Calculated properties

amorphous SiO$_2$ bearing 4.1 OH groups per square nanometer, C atom (in C6H16NSi; bonded to 2 H, N and C; one of 2 alike) of the adsorbed product of the step O-H* + SiMe3(NEt2) → O-SiMe2(NEt2)* + CH4, 0.69 nm⁻² coverage / HSE06 ΔSCF on r2SCAN+rVV10 geometries (remark: not checked against measurements; one small patch, and a learned potential made the glass; the surface is metastable, as it has a lower form; the product may have lower forms) / core-level C 1s binding-energy shift (relative to C bonded to 2 H, N and C in gaseous SiMe3(NEt2)) -0.07 eV